Compound & Symmetry & System & Functional & Result \\
\hline
NiTi2V2N3 & P21/m & - & r2SCAN & maximum local magnetic moment 1.31 Bohr magnetons; μ$_{0M}$ 0.00 T; unsigned degree of spin polarisation at E$_F$ 0.00 % \\
SbAs & R-3m & (0001) surface & r2SCAN+rVV10 & workfunction 4.25 eV \\
Pb3Se4 & P21 & - & r2SCAN+rVV10 & formation energy per atom -0.56 eV atom⁻¹ \\
NaLaRu$_4$As$_4$ & Cmmm & - & r2SCAN & calculated E$_{gap}$ 0.00 eV \\
Mn$_6$GaGe & I$\bar{4}$m2 & - & PBEsol & average volume per atom 11.9 Å^3/atom \\
RbNdTa$_2$O$_6$ & Pm & - & r2SCAN & density 7.55 g/cm3; E$_{hull}$ (compound itself excluded from the hull) 87 meV per atom; density of states at the Fermi energy 0.10 per eV per atom \\
Sr$_5$GeSb$_2$ & Pnma & - & r2SCAN+rVV10 & density 4.41 g/cm3; E$_{hull}$ (compound itself excluded from the hull) -9 meV per atom; cohesive energy (E$_{coh}$) 3.49 eV atom⁻¹ \\
Co$_4$NiRh & P$\bar{6}$ & (0001) facet & r2SCAN & specific surface energy 2.19 J/m2 \\
Sr$_2$AlSbO$_5$ & Pca2$_1$ & - & r2SCAN & magnetic moment per atom 0.00 μ_B/atom \\
Cu3Si2O7 & P-3m1 & - & r2SCAN+U & maximum local magnetic moment 0.67 Bohr magnetons; μ$_{0M}$ 0.00 T; energy gain of the FM state over the most stable alternative spin configuration -5.1 meV per magnetic atom \\
RbBC$_7$ & Ama2 & - & r2SCAN+rVV10 & magnetic moment per atom 0.00 μ_B/atom \\
InTaS$_4$ & P2/c & - & r2SCAN+rVV10 & density 5.51 g/cm3; E$_{hull}$ (compound itself excluded from the hull) 80 meV per atom; cohesive energy (E$_{coh}$) 4.75 eV atom⁻¹ \\
LuGaO & Pc & - & r2SCAN & average volume per atom 15.7 Å^3/atom \\
VPdSi & Pnma & (112) facet & r2SCAN & specific surface energy 1.87 J/m2 \\
Ta$_2$NiO$_4$Se$_2$ & C2/m & - & r2SCAN+rVV10 & formation energy per atom -2.10 eV atom⁻¹ \\
CaBr$_2$F$_8$ & I422 & - & diffusion Monte Carlo on cohesion (with LDA's fixed nodes, against r2SCAN+rVV10) & DMC correction to the cohesive energy -0.28 eV atom⁻¹ \\
KBaNiIrO$_6$ & C2/m & - & r2SCAN & density 6.48 g/cm3; cohesive energy (E$_{coh}$) 4.73 eV atom⁻¹ \\
CaGa$_2$WTe$_6$ & P$\bar{1}$ & - & r2SCAN & density 5.68 g/cm3; E$_{hull}$ (compound itself excluded from the hull) 61 meV per atom; cohesive energy (E$_{coh}$) 3.50 eV atom⁻¹; density of states at the Fermi energy 0.05 per eV per atom \\
LiGaSn$_2$P$_4$ & I$\bar{4}$ & light: lamp, lifetime: 1, gap: HSE06, bands: semilocal & a photovoltaic cell's simulation (drift-diffusion, with HSE06's gap and AMSET on r2SCAN's bands) & PCE under the lamp 25.3 %; Voc (lamp illumination) 0.71 V; short-circuit current per unit incident power under lamp illumination 467 mA/W; J–V curve fill factor under lamp irradiation 76 % \\
CsTi$_3$Bi$_3$ & Immm & double counting: fixed, bands: pbesol, kelvin: 600 & PBEsol+DMFT at 600 K with a fixed double counting & magnetic-ion character at the poorer band edge in DMFT, set to 0 if gapless or if a wide band determines the gap 0.00 % \\
CaBi$_2$ZrS$_6$ & C2/c & - & r2SCAN & magnetic moment per atom 0.00 μ_B/atom \\
MgSnSiO5 & Pnnm & - & r2SCAN+rVV10 & average volume per atom 12.8 Å^3/atom \\
LuFe$_2$CrO$_6$ & R3 & - & r2SCAN & formation energy per atom -2.37 eV atom⁻¹ \\
TiVO$_4$ & Cmmm & - & r2SCAN+U & formation energy per atom -2.86 eV atom⁻¹ \\